r²SCAN predicts that Ag1 Ga2 Nb1 (P4/mmm, tetragonal) has a heat of formation of -0.18 eV atom⁻¹.